Relaxed structures from a DFT study of interstitial H near the interface of amorphous Al2O3 on β-Ga2O3(-201)

They can include metastable forms and reference structures, such as a clean host or a free molecule. Learned potentials proposed many of the starting structures, and made any amorphous part.

A periodic cell (Al48Ga60HO162, charge -1), relaxed in r2SCAN:
271
Lattice="10.5862 0 0 0.3246 10.5813 0 0 0 25.3893" pbc="T T T"
Al 0.451 9.965 0.031
Ga 5.958 8.704 0.131
Ga 3.668 6.677 0.217
Ga 7.819 0.165 0.418
Ga 9.871 2.276 0.351
Ga 1.68 4.254 0.456
O 3.369 4.874 0.83
O 5.439 6.958 0.787
O 7.598 9.096 1.041
O 0.976 2.689 1.096
O 0.387 5.535 1.081
O 4.756 9.969 1.112
O 9.586 0.488 1.183
O 3.875 1.928 1.249
O 6.2 4.038 1.172
O 8.379 6.152 1.17
O 6.647 1.45 1.277
O 2.602 7.709 1.289
O 10.482 8.509 1.315
O 1.843 10.447 1.32
O 8.803 3.405 1.411
Ga 6.449 5.899 2.023
Ga 4.335 3.776 2.094
Ga 2.073 1.614 2.239
Ga 8.684 8.039 2.188
Ga 3.208 9.288 2.175
Ga 1.034 7.2 2.254
Ga 5.067 0.803 2.427
Ga 7.267 2.909 2.494
Ga 9.378 4.959 2.486
Ga 10.839 10.123 2.634
O 4.936 5.32 3.132
O 2.76 3.222 3.167
O 7.115 7.371 3.154
O 3.314 0.394 3.305
O 5.502 2.534 3.345
O 9.891 6.726 3.265
O 7.666 4.646 3.368
O 2.073 6.036 3.426
O 4.287 8.192 3.417
O 1.486 8.842 3.411
O 0.626 1.087 3.491
O 9.255 9.458 3.456
O 6.455 10.259 3.511
O 8.33 1.771 3.6
O 10.523 3.935 3.568
Ga 3.782 6.502 3.967
Ga 5.984 8.54 4.023
Ga 1.659 4.366 4.081
Ga 7.792 0.109 4.162
Ga 10.011 2.273 4.16
Ga 9.757 6.882 5.143
Ga 3.199 0.52 5.168
Ga 5.384 2.645 5.209
Ga 7.566 4.767 5.222
Ga 1.384 8.953 5.257
O 4.906 0.95 5.715
O 7.087 3.074 5.749
O 9.276 5.2 5.724
O 0.86 7.27 5.731
O 3.077 9.423 5.742
O 4.227 3.839 5.94
O 1.502 4.483 5.94
O 6.408 5.958 5.945
O 3.671 6.597 5.867
O 8.602 8.057 5.939
O 5.864 8.704 5.9
O 7.69 0.259 5.999
O 2.067 1.718 5.963
O 9.881 2.39 6.004
O 10.797 10.17 5.98
Ga 4.105 8.345 6.947
Ga 0.513 1.134 6.998
Ga 8.112 2.024 7.026
Ga 2.692 3.243 6.99
Ga 10.298 4.137 6.999
Ga 4.859 5.372 6.958
Ga 1.908 6.223 6.963
Ga 7.054 7.486 6.967
Ga 9.231 9.589 6.99
Ga 6.26 10.48 6.988
O 2.531 7.775 7.94
O 9.324 0.773 8.004
O 6.553 1.441 8.007
O 0.935 2.896 8.001
O 8.737 3.568 8.012
O 3.118 5.007 7.992
O 0.355 5.658 7.993
O 5.282 7.112 7.976
O 7.461 9.223 7.991
O 4.719 9.884 7.974
O 1.566 0.056 8.204
O 3.745 2.171 8.205
O 5.902 4.296 8.21
O 8.096 6.402 8.188
O 10.277 8.508 8.185
Ga 3.258 0.493 8.791
Ga 5.415 2.627 8.828
Ga 7.58 4.752 8.812
Ga 9.78 6.842 8.785
Ga 1.383 8.956 8.751
Ga 9.192 0.903 9.869
Ga 0.826 3.024 9.874
Ga 3.014 5.101 9.875
Ga 5.185 7.242 9.854
Ga 7.345 9.355 9.87
O 0.319 1.333 10.383
O 2.53 3.422 10.426
O 4.702 5.564 10.429
O 6.894 7.649 10.385
O 9.053 9.784 10.384
O 3.137 0.625 10.639
O 8.035 2.096 10.634
O 10.231 4.223 10.605
O 1.849 6.311 10.619
O 9.676 6.971 10.637
O 4.028 8.443 10.597
O 1.25 9.064 10.594
O 6.186 10.574 10.593
O 5.307 2.756 10.681
O 7.484 4.875 10.67
Ga 1.363 0.264 11.602
Ga 8.68 3.639 11.648
Ga 2.475 7.851 11.606
Ga 10.092 8.719 11.644
Ga 6.467 1.5 11.705
Ga 5.716 4.505 11.724
Ga 0.277 5.747 11.656
Ga 7.896 6.619 11.713
Ga 4.669 9.994 11.685
Ga 3.577 2.355 11.764
O 1.98 1.779 12.644
O 8.546 8.159 12.646
O 2.838 9.569 12.599
O 10.72 10.27 12.599
O 6.953 3.267 12.738
O 4.146 3.951 12.675
O 9.133 5.4 12.749
O 6.337 6.042 12.71
O 0.705 7.487 12.717
O 5.769 8.841 12.746
O 7.562 0.407 12.811
O 4.775 1.111 12.791
O 9.746 2.573 12.806
O 1.324 4.665 12.826
O 3.48 6.835 12.919
Ga 9.241 0.896 13.324
Ga 0.844 2.997 13.395
Ga 7.399 9.335 13.447
Ga 2.984 5.146 13.454
Ga 5.172 7.269 13.458
Al 2.749 9.658 14.36
Al 6.92 3.312 14.536
Al 0.572 7.565 14.52
Al 9.144 5.477 14.577
O 4.422 9.886 14.737
Al 4.769 0.984 14.937
O 1.313 0.19 15.137
O 6.431 1.706 15.073
O 8.571 3.861 15.053
O 0.208 5.917 15.081
O 2.15 8.16 15.105
O 9.155 1.01 15.152
O 0.78 2.918 15.222
O 5.691 4.459 15.195
O 10.021 8.699 15.233
O 2.905 5.013 15.259
O 8.018 6.66 15.289
O 5.344 7.307 15.31
O 7.252 9.502 15.275
O 3.533 2.233 15.413
Al 6.45 6 15.85
Al 1.84 1.671 16.032
Al 4.073 3.843 16.095
Al 5.471 9.014 16.127
Al 10.552 10.273 16.083
Al 7.557 0.696 16.207
Al 9.7 2.753 16.22
Al 1.376 5.125 16.437
Al 8.5 8.358 16.393
O 5.062 0.252 16.654
Al 2.317 8.239 16.901
O 0.117 1.355 17.078
O 8.119 2.354 17.132
O 9.017 10.036 17.072
O 10.508 4.181 17.191
O 1.502 6.738 17.345
O 3.888 8.933 17.284
O 2.659 4.161 17.431
O 6.923 5.301 17.387
O 6.722 8.24 17.359
O 1.036 9.372 17.446
H 6.758 0.445 17.634
O 2.488 0.998 17.604
O 5.113 3.551 17.671
O 9.315 7.215 17.673
Al 3.918 0.07 17.923
Al 7.012 3.469 18.097
Al 0.956 0.371 18.284
Al 8.194 6.017 18.349
Al 3.822 4.155 18.716
Al 0.325 7.476 18.658
Al 7.69 0.672 18.889
Al 10.21 4.159 18.915
O 8.466 4.355 19.004
Al 6.622 8.354 19.118
O 6.642 2.107 19.293
O 4.38 0.463 19.632
O 10.711 5.792 19.556
O 4.164 5.598 19.675
O 7.474 6.88 19.713
O 2.079 7.923 19.655
O 4.915 8.39 19.733
O 7.529 9.7 19.764
O 9.129 0.732 19.871
O 0.435 2.919 19.874
O 10.279 8.611 19.928
O 1.128 0.182 19.961
O 3.476 2.983 20.008
Al 3.602 7.219 20.105
Al 5.18 2.142 20.299
Al 1.919 3.108 20.813
Al 4.403 9.764 20.805
Al 10.508 1.313 20.894
Al 1.21 9.119 20.859
Al 9.043 9.646 20.857
O 5.767 3.783 21.041
Al 0.318 5.868 21.297
Al 4.999 5.355 21.372
Al 7.975 6.544 21.381
O 1.65 4.695 21.682
O 9.229 5.286 21.844
O 4.069 6.916 21.806
O 2.899 9.475 21.778
O 8.631 8.075 21.936
O 10.574 10.28 21.927
O 5.35 1.519 21.994
O 1.567 1.857 21.952
O 0.886 7.365 22.02
O 6.397 6.294 22.075
O 5.52 9.367 22.108
O 9.484 2.25 22.245
O 7.798 0.024 22.331
Al 6.14 0.121 22.755
Al 5.581 3.19 22.792
O 4.275 4.486 22.835
Al 5.47 7.687 22.828
Al 8.879 3.78 22.896
Al 9.246 0.681 23.214
Al 2.618 4.79 23.188
O 7.185 3.739 23.514
Al 3.094 9.439 23.562
Al 1.726 1.744 23.674
Al 0.96 7.402 23.749
Al 8.61 8.319 23.681
O 6.902 7.994 24.004
O 3.044 0.56 24.114
O 2.04 3.429 24.162
O 2.167 6.161 24.236
O 4.254 8.185 24.201
O 9.848 7.071 24.257
O 1.516 8.982 24.271
O 0.228 1.054 24.364
O 5.264 2.45 24.431
O 9.745 4.175 24.413
O 9.399 9.755 24.409
O 6.193 10.532 24.515
O 8.251 1.697 24.69
Al 4.481 0.999 25.154
Al 6.822 2.908 25.159
Al 9.573 5.68 25.304

A periodic cell (Al48Ga60HO162, charge -1), relaxed in r2SCAN:
271
Lattice="10.5862 0 0 0.3246 10.5813 0 0 0 25.3893" pbc="T T T"
Al 0.469 9.922 0.033
Ga 5.97 8.678 0.126
Ga 3.678 6.657 0.211
Ga 7.838 0.138 0.43
Ga 9.881 2.257 0.35
Ga 1.693 4.236 0.439
O 3.382 4.853 0.826
O 5.45 6.936 0.79
O 7.605 9.072 1.045
O 0.99 2.671 1.09
O 0.4 5.513 1.08
O 4.765 9.947 1.111
O 9.599 0.465 1.188
O 3.883 1.906 1.242
O 6.21 4.01 1.161
O 8.389 6.129 1.172
O 6.651 1.425 1.273
O 2.615 7.686 1.292
O 10.493 8.485 1.32
O 1.855 10.421 1.318
O 8.826 3.379 1.433
Ga 6.462 5.88 2.025
Ga 4.344 3.758 2.091
Ga 2.082 1.598 2.233
Ga 8.695 8.019 2.191
Ga 3.218 9.269 2.175
Ga 1.046 7.179 2.252
Ga 5.074 0.787 2.424
Ga 7.276 2.893 2.487
Ga 9.389 4.941 2.49
Ga 10.848 10.107 2.636
O 4.946 5.304 3.132
O 2.772 3.205 3.169
O 7.126 7.355 3.162
O 3.322 0.382 3.303
O 5.509 2.522 3.34
O 9.901 6.711 3.267
O 7.67 4.635 3.366
O 2.083 6.023 3.431
O 4.297 8.18 3.42
O 1.496 8.829 3.414
O 0.636 1.074 3.491
O 9.264 9.441 3.46
O 6.462 10.247 3.513
O 8.333 1.757 3.603
O 10.535 3.924 3.578
Ga 3.793 6.49 3.967
Ga 5.995 8.528 4.026
Ga 1.672 4.352 4.082
Ga 7.8 0.094 4.165
Ga 10.016 2.26 4.155
Ga 9.762 6.886 5.142
Ga 3.199 0.526 5.162
Ga 5.385 2.651 5.203
Ga 7.568 4.771 5.219
Ga 1.387 8.96 5.258
O 4.905 0.958 5.714
O 7.086 3.08 5.75
O 9.277 5.207 5.727
O 0.863 7.277 5.737
O 3.079 9.431 5.745
O 4.233 3.849 5.942
O 1.508 4.492 5.942
O 6.416 5.966 5.948
O 3.679 6.606 5.869
O 5.871 8.706 5.903
O 7.691 0.26 6.001
O 2.071 1.727 5.965
O 9.878 2.396 6
O 8.611 8.058 5.951
O 10.793 10.176 5.974
Ga 4.111 8.351 6.946
Ga 0.506 1.145 6.991
Ga 8.113 2.034 7.025
Ga 2.693 3.26 6.99
Ga 10.298 4.149 6.997
Ga 4.868 5.381 6.961
Ga 1.913 6.236 6.964
Ga 7.062 7.488 6.976
Ga 9.237 9.596 6.996
Ga 6.264 10.486 6.981
O 2.536 7.787 7.948
O 9.322 0.785 8.007
O 6.553 1.449 8.004
O 0.929 2.909 7.997
O 8.739 3.58 8.016
O 3.125 5.032 7.995
O 0.359 5.667 8.001
O 5.29 7.123 7.984
O 7.465 9.23 7.994
O 4.721 9.896 7.97
O 1.553 0.063 8.187
O 3.75 2.196 8.203
O 5.914 4.315 8.217
O 8.096 6.413 8.218
O 10.286 8.518 8.196
Ga 3.244 0.513 8.748
Ga 5.425 2.646 8.823
Ga 7.59 4.756 8.843
Ga 9.787 6.853 8.796
Ga 1.389 8.968 8.766
Ga 9.192 0.933 9.876
Ga 0.788 3.062 9.865
Ga 3.014 5.162 9.876
Ga 5.194 7.242 9.861
Ga 7.355 9.382 9.865
O 0.319 1.361 10.38
O 2.502 3.477 10.384
O 6.885 7.692 10.42
O 9.063 9.807 10.38
O 4.705 5.58 10.461
O 5.877 0.025 10.59
O 3.112 0.643 10.592
O 8.037 2.145 10.62
O 10.211 4.255 10.623
O 1.839 6.354 10.644
O 4.024 8.447 10.595
O 1.263 9.104 10.613
O 5.314 2.789 10.677
O 7.478 4.903 10.702
O 9.68 7.006 10.652
Ga 1.359 0.299 11.619
Ga 3.537 2.429 11.643
Ga 2.461 7.893 11.642
Ga 4.655 10.007 11.591
Ga 6.506 1.56 11.701
Ga 8.663 3.663 11.713
Ga 0.269 5.777 11.673
Ga 7.903 6.643 11.72
Ga 10.09 8.757 11.656
Ga 5.739 4.512 11.805
O 4.688 1.155 12.65
O 1.994 1.832 12.613
O 2.884 9.615 12.631
O 10.722 10.299 12.62
O 4.121 3.967 12.668
O 6.337 6.094 12.727
O 8.543 8.185 12.669
O 7.601 0.414 12.759
O 9.766 2.573 12.804
O 6.979 3.276 12.82
O 1.316 4.701 12.84
O 9.143 5.438 12.754
O 0.693 7.571 12.763
O 5.71 8.941 12.805
O 3.469 6.872 12.93
Ga 9.253 0.919 13.385
Ga 0.847 3.022 13.406
Ga 5.162 7.316 13.441
Ga 7.388 9.379 13.423
Ga 2.977 5.178 13.46
Al 4.607 1.176 14.449
Al 2.786 9.725 14.4
Al 9.191 5.51 14.573
Al 0.545 7.707 14.577
O 6.263 1.546 14.768
Al 7 3.203 14.834
O 4.439 10.109 14.904
O 1.326 0.275 15.066
O 8.703 3.899 15.06
O 0.218 6.046 15.079
O 2.15 8.253 15.148
O 9.089 1.044 15.204
O 0.814 2.976 15.228
O 5.687 4.446 15.208
O 3.541 2.305 15.343
O 2.924 5.097 15.267
O 8.008 6.665 15.267
O 5.342 7.364 15.291
O 7.289 9.453 15.27
O 9.955 8.803 15.412
Al 6.413 6.009 15.816
Al 1.875 1.703 15.991
Al 7.18 0.714 16.126
Al 4.064 3.896 16.1
Al 5.55 9.044 16.157
Al 10.448 10.421 16.202
Al 9.764 2.861 16.299
Al 8.416 8.208 16.334
Al 1.393 5.223 16.444
O 7.4 2.529 16.606
O 5.599 0.128 17.023
O 0.257 1.381 17.042
Al 2.316 8.345 16.955
O 10.54 4.355 17.155
O 6.76 8.152 17.345
O 3.939 9.039 17.259
O 8.696 10.476 17.29
O 2.64 4.197 17.413
O 6.86 5.352 17.364
O 1.505 6.825 17.357
O 1.029 9.499 17.432
O 2.656 1.042 17.545
O 5.043 3.564 17.705
O 9.275 7.222 17.671
Al 4.1 0.126 17.919
H 9.278 2.59 17.974
Al 6.885 3.49 18.02
Al 1.129 0.441 18.271
Al 8.152 6.004 18.354
Al 3.754 4.143 18.735
Al 0.282 7.362 18.692
Al 10.031 3.923 18.803
Al 7.804 0.553 18.898
O 8.309 4.357 19.01
O 6.659 1.946 19.112
Al 6.612 8.313 19.11
O 10.609 5.713 19.534
O 2.092 7.902 19.646
O 4.393 0.452 19.666
O 4.149 5.571 19.686
O 7.456 6.865 19.73
O 4.908 8.36 19.719
O 7.523 9.655 19.75
O 1.162 0.167 19.945
O 0.426 2.865 19.881
O 10.285 8.573 19.914
O 9.128 0.661 19.987
O 3.468 2.945 20.005
Al 3.599 7.19 20.13
Al 5.235 2.082 20.248
Al 1.911 3.068 20.807
Al 1.222 9.092 20.831
Al 4.412 9.73 20.805
Al 10.538 1.27 20.914
Al 9.059 9.582 20.888
O 5.803 3.718 20.974
Al 5.02 5.299 21.343
Al 0.296 5.782 21.26
Al 7.982 6.481 21.38
O 1.653 4.649 21.668
O 4.088 6.868 21.817
O 2.912 9.428 21.771
O 9.22 5.221 21.86
O 8.644 8.013 21.933
O 10.622 10.213 21.946
O 5.424 1.47 21.957
O 1.577 1.816 21.956
O 0.883 7.281 21.991
O 6.406 6.229 22.08
O 5.536 9.317 22.1
O 9.501 2.195 22.27
O 8.151 10.515 22.363
Al 6.162 0.064 22.754
Al 5.602 3.128 22.757
O 4.285 4.407 22.776
Al 5.485 7.636 22.828
Al 8.887 3.726 22.907
Al 9.276 0.625 23.225
Al 2.637 4.75 23.161
O 7.186 3.687 23.499
Al 3.097 9.395 23.557
Al 1.737 1.709 23.677
Al 0.967 7.349 23.716
Al 8.623 8.286 23.676
O 6.915 7.955 24.001
O 3.05 0.517 24.108
O 2.058 3.397 24.153
O 2.186 6.117 24.221
O 4.265 8.148 24.2
O 9.86 7.033 24.253
O 1.524 8.927 24.265
O 0.244 1.014 24.372
O 5.262 2.403 24.406
O 9.747 4.13 24.43
O 9.42 9.713 24.425
O 6.194 10.49 24.511
O 8.259 1.663 24.698
Al 6.811 2.865 25.147
Al 4.483 0.958 25.15
Al 9.583 5.65 25.306

A periodic cell (Al48Ga60HO162, charge -1), relaxed in r2SCAN:
271
Lattice="10.5862 0 0 0.3246 10.5813 0 0 0 25.3893" pbc="T T T"
Al 0.471 9.932 0.028
Ga 5.979 8.674 0.124
Ga 3.689 6.656 0.22
Ga 9.888 2.252 0.348
Ga 7.835 0.138 0.416
Ga 1.7 4.239 0.438
O 3.387 4.854 0.833
O 5.459 6.934 0.792
O 7.611 9.072 1.044
O 0.995 2.672 1.085
O 0.409 5.516 1.075
O 4.775 9.948 1.111
O 9.601 0.463 1.18
O 3.89 1.908 1.246
O 6.213 4.016 1.17
O 8.398 6.13 1.166
O 6.66 1.425 1.275
O 2.621 7.689 1.291
O 10.498 8.487 1.314
O 1.858 10.425 1.317
O 8.813 3.38 1.408
Ga 6.462 5.875 2.031
Ga 4.347 3.755 2.094
Ga 2.085 1.597 2.232
Ga 8.698 8.018 2.188
Ga 3.223 9.271 2.174
Ga 1.048 7.181 2.251
Ga 5.078 0.783 2.428
Ga 7.275 2.888 2.491
Ga 9.385 4.941 2.481
Ga 10.85 10.105 2.63
O 4.945 5.302 3.139
O 2.769 3.203 3.169
O 7.128 7.352 3.162
O 3.323 0.378 3.303
O 5.508 2.517 3.342
O 9.9 6.71 3.263
O 7.671 4.63 3.363
O 2.081 6.022 3.428
O 4.298 8.177 3.421
O 1.496 8.828 3.413
O 0.635 1.072 3.486
O 9.267 9.439 3.458
O 6.464 10.243 3.517
O 8.336 1.752 3.599
O 10.529 3.918 3.563
Ga 3.79 6.488 3.968
Ga 5.995 8.523 4.029
Ga 1.665 4.35 4.075
Ga 7.802 0.09 4.165
Ga 10.017 2.257 4.156
Ga 9.75 6.882 5.139
Ga 3.191 0.517 5.164
Ga 5.372 2.643 5.204
Ga 7.556 4.766 5.216
Ga 1.379 8.954 5.257
O 4.896 0.949 5.716
O 7.075 3.072 5.742
O 9.266 5.2 5.717
O 0.852 7.272 5.732
O 3.07 9.423 5.748
O 4.215 3.84 5.937
O 1.49 4.483 5.933
O 6.402 5.961 5.943
O 3.666 6.601 5.87
O 8.6 8.056 5.946
O 5.862 8.702 5.907
O 7.684 0.252 6.002
O 2.056 1.713 5.959
O 9.869 2.386 5.997
O 10.785 10.168 5.978
Ga 0.498 1.133 6.995
Ga 8.101 2.023 7.018
Ga 2.672 3.249 6.982
Ga 10.283 4.141 6.992
Ga 4.847 5.377 6.955
Ga 1.894 6.229 6.96
Ga 7.051 7.482 6.974
Ga 4.097 8.345 6.953
Ga 9.229 9.586 7.001
Ga 6.253 10.475 6.985
O 9.311 0.776 8.008
O 6.539 1.441 8.002
O 0.914 2.895 7.989
O 8.72 3.572 8
O 3.096 5.017 7.988
O 0.343 5.66 7.992
O 5.276 7.117 7.984
O 2.521 7.776 7.954
O 7.455 9.221 8.001
O 4.71 9.886 7.979
O 1.544 0.051 8.203
O 3.722 2.178 8.194
O 5.89 4.306 8.194
O 8.089 6.409 8.205
O 10.273 8.512 8.205
Ga 3.235 0.499 8.768
Ga 5.397 2.64 8.795
Ga 7.569 4.753 8.814
Ga 9.777 6.841 8.807
Ga 1.377 8.955 8.78
Ga 9.175 0.925 9.874
Ga 0.773 3.04 9.858
Ga 2.949 5.151 9.867
Ga 5.175 7.239 9.864
Ga 7.344 9.343 9.877
O 0.306 1.341 10.385
O 2.483 3.453 10.388
O 4.649 5.572 10.422
O 6.866 7.662 10.438
O 9.036 9.812 10.406
O 3.112 0.625 10.621
O 8.017 2.131 10.623
O 5.271 2.758 10.649
O 10.194 4.243 10.581
O 3.994 8.427 10.612
O 1.251 9.088 10.631
O 6.176 10.563 10.607
O 7.416 4.882 10.658
O 1.793 6.331 10.662
O 9.667 7.019 10.65
Ga 1.338 0.273 11.627
Ga 6.474 1.534 11.643
Ga 4.631 9.973 11.625
Ga 3.516 2.402 11.661
Ga 8.654 3.707 11.688
Ga 5.68 4.527 11.702
Ga 0.193 5.755 11.719
Ga 2.434 7.854 11.66
Ga 10.069 8.73 11.664
Ga 7.892 6.603 11.783
O 1.968 1.802 12.628
O 10.693 10.282 12.624
O 4.717 1.162 12.71
O 6.896 3.294 12.73
O 4.11 3.947 12.659
O 9.095 5.386 12.708
O 6.28 6.063 12.708
O 8.512 8.19 12.665
O 2.863 9.597 12.661
O 7.501 0.446 12.83
O 9.7 2.554 12.785
O 1.284 4.667 12.839
O 0.671 7.532 12.786
O 5.663 8.903 12.837
O 3.439 6.833 12.947
Ga 9.2 0.897 13.346
Ga 0.786 2.999 13.371
Ga 7.347 9.352 13.421
Ga 2.945 5.135 13.454
Ga 5.133 7.266 13.481
Al 2.781 9.701 14.429
Al 4.658 1.21 14.516
Al 6.875 3.404 14.523
Al 0.533 7.622 14.594
O 4.428 10.152 14.934
O 6.279 1.781 14.992
O 8.544 3.788 15.073
O 1.288 0.197 15.159
O 9.07 0.965 15.182
O 0.704 2.818 15.177
O 5.658 4.545 15.231
Al 9.113 5.477 15.229
O 0.229 5.97 15.184
O 2.149 8.211 15.16
O 2.875 5.007 15.258
O 7.897 6.767 15.337
O 5.245 7.402 15.331
O 7.226 9.529 15.254
O 3.515 2.297 15.365
O 9.962 8.758 15.372
Al 1.848 1.682 15.99
Al 6.34 6.125 15.99
Al 7.277 0.699 16.116
Al 4.084 3.88 16.116
Al 9.659 2.654 16.213
Al 5.524 9.085 16.171
Al 10.494 10.327 16.156
Al 8.411 8.381 16.444
Al 1.438 5.161 16.5
H 9.035 5.3 16.85
O 5.61 0.17 17.048
Al 2.344 8.304 16.962
O 0.076 1.305 17.123
O 7.97 2.223 17.098
O 0.128 3.994 17.223
O 8.689 10.206 17.225
O 6.695 8.129 17.333
O 3.927 9.077 17.273
O 1.526 6.787 17.384
O 2.773 4.259 17.457
O 6.736 5.316 17.5
O 1.018 9.413 17.479
O 2.576 1.044 17.554
O 5.121 3.404 17.683
O 9.286 7.405 17.746
Al 4.079 0.171 17.927
Al 6.978 3.398 18.116
Al 8.258 5.933 18.196
Al 1.06 0.399 18.291
Al 0.303 7.494 18.664
Al 7.81 0.546 18.814
Al 3.9 4.111 18.75
Al 10.231 4.096 18.901
O 8.474 4.234 18.934
Al 6.668 8.245 19.11
O 6.65 1.901 19.216
O 10.691 5.767 19.523
O 4.37 0.441 19.679
O 4.225 5.557 19.693
O 7.551 6.78 19.662
O 2.146 7.926 19.659
O 4.962 8.326 19.731
O 7.565 9.629 19.708
O 9.166 0.684 19.887
O 0.461 2.882 19.895
O 1.188 0.181 19.966
O 3.513 2.939 20.02
O 10.337 8.605 19.961
Al 3.64 7.17 20.126
Al 5.229 2.05 20.296
Al 1.956 3.069 20.819
Al 4.433 9.699 20.798
Al 10.541 1.284 20.906
Al 1.265 9.112 20.864
Al 9.073 9.608 20.863
O 5.834 3.709 20.993
Al 0.348 5.829 21.269
Al 8.022 6.49 21.332
Al 5.066 5.298 21.353
O 1.692 4.67 21.659
O 9.269 5.235 21.827
O 4.11 6.859 21.825
O 2.937 9.438 21.791
O 8.656 8.027 21.916
O 10.62 10.255 21.938
O 5.403 1.469 22
O 1.595 1.831 21.967
O 6.447 6.251 22.049
O 0.923 7.315 22.009
O 5.561 9.315 22.098
O 9.505 2.212 22.249
O 8.158 10.548 22.326
Al 6.175 0.065 22.756
Al 5.625 3.133 22.777
O 4.319 4.418 22.791
Al 5.512 7.637 22.823
Al 8.91 3.747 22.892
Al 9.277 0.644 23.215
Al 2.668 4.766 23.164
O 7.213 3.707 23.505
Al 3.123 9.409 23.573
Al 1.754 1.72 23.686
Al 0.992 7.364 23.736
Al 8.64 8.281 23.661
O 6.934 7.952 24.001
O 3.07 0.531 24.121
O 2.076 3.412 24.151
O 2.21 6.129 24.226
O 9.88 7.038 24.245
O 4.291 8.159 24.204
O 1.542 8.945 24.271
O 0.252 1.026 24.369
O 5.293 2.417 24.426
O 9.768 4.145 24.415
O 9.423 9.719 24.406
O 6.219 10.493 24.515
O 8.269 1.665 24.687
Al 4.509 0.971 25.157
Al 6.844 2.885 25.158
Al 9.595 5.656 25.3
